Calculated properties

| Formula | Space group | Case | Theory | Remark | Result |
|---|---|---|---|---|---|
| rhombohedral Y3LuO6 | R3 | - | mBJ | doubtful | hole conductivity effective mass (directional harmonic mean) 2.622 m₀ |
| monoclinic NaLi3C2O6 | C2/m | - | GGA-PBE | doubtful | hole conductivity effective mass (directional harmonic mean) 2.737 m₀ |
| monoclinic ordered In0.25Ga0.75Se | Cm | - | PBE+D3 | - | hole conductivity effective mass (directional harmonic mean) 0.164 m₀ |
| monoclinic ordered GeS0.5Se0.5 | P21/m | ultrathin sheet, number of layers: 2 | rev-vdW-DF2 | doubtful | hole conductivity effective mass (directional harmonic mean) 0.313 m₀ |
| trigonal WSSe | P3m1 | ultrathin sheet, number of layers: 2 | PBE+D3(BJ) | - | hole conductivity effective mass (directional harmonic mean) 0.724 m₀ |
| monoclinic SnPt2S2Se4 | C2 | ultrathin sheet, number of layers: 2 | rev-vdW-DF2 | doubtful | hole conductivity effective mass (directional harmonic mean) 1.149 m₀ |
| hexagonal ordered GaTe0.5Se0.5 | P63mc | - | rev-vdW-DF2 | - | hole conductivity effective mass (directional harmonic mean) 0.191 m₀ |
| Mg2HgZn3O6 | C2 | - | GGA-PBEsol | - | hole conductivity effective mass (directional harmonic mean) 0.508 m₀; energy relative to the composition-weighted average of MgZnO2 and HgZnO2 in their P-4m2 forms 6.267 meV per atom |
| monoclinic ordered GaTe0.25Se0.75 | P2/m | - | PBE+D3(BJ) | - | hole conductivity effective mass (directional harmonic mean) 0.183 m₀ |
| zincblende ScN | - | - | DFT-LDA | doubtful | hole conductivity effective mass (directional harmonic mean) 1.709 m₀ |
| monoclinic ScInSi2O7 | C2 | - | GGA-PBEsol | - | hole conductivity effective mass (directional harmonic mean) 2.244 m₀; G_Hill 66.96 GPa; VRH Young's modulus 176.8 GPa |
| BP | P63/mmc | sheet, 3 layers | rVV10 | - | hole conductivity effective mass (directional harmonic mean) 0.182 m₀ |
| CeZr3O8 | Pm-3m | - | r2SCAN meta-GGA | - | hole conductivity effective mass (directional harmonic mean) 1.489 m₀; G_Hill 102.6 GPa; VRH Young's modulus 269.2 GPa; highest zone-center phonon frequency of the computed cell 674.1 cm-1; Poisson's ratio (Voigt–Reuss–Hill average) 0.312; longitudinal wave velocity of the polycrystalline aggregate 7.611 km/s |
| Cs3RbH4 | Pm-3m | - | GGA-PBEsol | - | hole conductivity effective mass (directional harmonic mean) 0.583 m₀; G_Hill 7.76 GPa; VRH Young's modulus 18.76 GPa; highest zone-center phonon frequency of the computed cell 523.1 cm-1; energy relative to the composition-weighted average of CsH and RbH in their Fm-3m forms 7.87 meV per atom |
| monoclinic SnGeBi3SbTe8 | Cm | - | PBE+D3(BJ) | doubtful: the gap is so narrow that the bands may be inverted | hole conductivity effective mass (directional harmonic mean) 0.175 m₀ |
| orthorhombic Pb2Ge2SSeTe2 | Pmm2 | - | rev-vdW-DF2 | doubtful: the gap is so narrow that the bands may be inverted | hole conductivity effective mass (directional harmonic mean) 0.215 m₀ |
| orthorhombic MgTa2O6 | Amm2 | - | PBE+U | doubtful | hole conductivity effective mass (directional harmonic mean) 3.329 m₀ |
| monoclinic Hf2Zr2S5Se3 | Cm | ultrathin sheet, layer number N = 1 | DFT-LDA | - | hole conductivity effective mass (directional harmonic mean) 0.171 m₀ |
| monoclinic HfZrSn2S8 | Pm | - | rev-vdW-DF2 | - | hole conductivity effective mass (directional harmonic mean) 0.559 m₀ |
| tetragonal LaSi2NbO8 | I-4m2 | - | DFT-LDA | doubtful | hole conductivity effective mass (directional harmonic mean) 1.201 m₀ |
| Cd10SeSTe8 | Pm | - | GGA-PBEsol | - | hole conductivity effective mass (directional harmonic mean) 0.125 m₀; energy relative to the composition-weighted average of Cd5STe4 and Cd5SeTe4 in their R3m forms -0.476 meV per atom |
| monoclinic ordered AlAs0.75P0.25 | Cm | - | r2SCAN meta-GGA | - | hole conductivity effective mass (directional harmonic mean) 0.353 m₀ |
| trigonal MoSeTe | P-3m1 | ultrathin sheet, layer number N = 1 | PBE+D3(BJ) | - | hole conductivity effective mass (directional harmonic mean) 0.868 m₀ |
| KYF4 | R-3m | - | GGA-PBEsol | doubtful | hole conductivity effective mass (directional harmonic mean) 4.214 m₀ |
| Rb2CdI2Cl2 | I4/mmm | - | GGA-PBEsol | doubtful | hole conductivity effective mass (directional harmonic mean) 3.047 m₀ |
| Sn2SiGeS8 | C2 | - | GGA-PBE | - | hole conductivity effective mass (directional harmonic mean) 0.984 m₀; energy relative to the composition-weighted average of SiGe3S8 and Sn3SiS8 in their C2 forms -7.168 meV per atom |
| rhombohedral ordered In0.5Ga0.5S | R3m | ultrathin sheet, layer number N = 1 | rev-vdW-DF2 | - | hole conductivity effective mass (directional harmonic mean) 3.349 m₀ |
| 1T-HfS2 | P-3m1 | ultrathin sheet, layer number N = 1 | DFT-LDA | - | hole conductivity effective mass (directional harmonic mean) 0.234 m₀ |
| BiSbSeTe2 | Cm | - | LAK | - | hole conductivity effective mass (directional harmonic mean) 0.075 m₀ |
| Ga4AlP5 | I-4m2 | - | RPBE | - | hole conductivity effective mass (directional harmonic mean) 0.239 m₀ |
| triclinic Au6CdZrSeS5 | P1 | - | GGA-PBEsol | - | hole conductivity effective mass (directional harmonic mean) 1.548 m₀; energy relative to the composition-weighted average of Au6CdZrSe6 and Au6CdZrS6 in their R3 forms 4.200 meV per atom |
| monoclinic SnGeSi2O8 | C2 | - | GGA-PBE | - | hole conductivity effective mass (directional harmonic mean) 3.501 m₀; energy relative to the composition-weighted average of SnSiO4 and GeSiO4 in their C2221 forms 1.301 meV per atom |